Q: What does r2SCAN give for VMn<sub>2</sub>Co<sub>3</sub>Ge<sub>3</sub> (Pnma, No. 62)?
A: The bulk modulus is 151 GPa.